Calculated properties

Zr3V3SiAs2 (P-62m) by GGA-PBEsol -> elastic constant C13 121.4 GPa, elastic constant C33 246.2 GPa, elastic constant C44 121.2 GPa, largest spin moment on one atom 0.882 μB, Poisson's ratio (Hill average) 0.268, longitudinal speed of sound in a polycrystal 6.423 km/s
AgAl3As2Se2 (P-4m2) by GGA-PBEsol -> elastic constant C13 54.01 GPa, elastic constant C33 92.80 GPa, elastic constant C44 29.07 GPa, Poisson's ratio (Hill average) 0.329, longitudinal speed of sound in a polycrystal 4.791 km/s, transverse speed of sound in a polycrystal 2.420 km/s
V2Al (I4/mmm) by GGA-PBEsol -> elastic constant C13 101.8 GPa, elastic constant C33 247.8 GPa, elastic constant C44 123.4 GPa, Drude plasma energy (mean over directions) 4.029 eV, Drude plasma energy (in the basal plane) 4.688 eV, Drude plasma energy (along c) 2.174 eV
PbCdSnS3 (P3m1) by GGA-PBEsol -> elastic constant C13 52.56 GPa, elastic constant C33 92.49 GPa, elastic constant C44 32.38 GPa, Poisson's ratio (Hill average) 0.326, longitudinal speed of sound in a polycrystal 4.000 km/s, transverse speed of sound in a polycrystal 2.031 km/s
CaAg2Te2 (P-3m1) by DFT-LDA -> elastic constant C13 41.96 GPa, elastic constant C33 82.49 GPa, elastic constant C44 11.19 GPa, Poisson's ratio (Hill average) 0.374, longitudinal speed of sound in a polycrystal 3.414 km/s, transverse speed of sound in a polycrystal 1.529 km/s
MgCd4ZnS6 (P3m1) by GGA-PBEsol -> elastic constant C13 45.30 GPa, elastic constant C33 104.2 GPa, elastic constant C44 16.08 GPa, Poisson's ratio (Hill average) 0.363, longitudinal speed of sound in a polycrystal 4.486 km/s, transverse speed of sound in a polycrystal 2.079 km/s
Zn2SiO4 (I-42m) by AM05 -> elastic constant C13 91.26 GPa, elastic constant C33 109.6 GPa, elastic constant C44 53.04 GPa, Poisson's ratio (Hill average) 0.340, longitudinal speed of sound in a polycrystal 6.009 km/s, transverse speed of sound in a polycrystal 2.956 km/s
Ba4Cl3FAt4 (I-42m) by rVV10 -> elastic constant C13 23.68 GPa, elastic constant C33 41.93 GPa, elastic constant C44 12.54 GPa, Poisson's ratio (Hill average) 0.326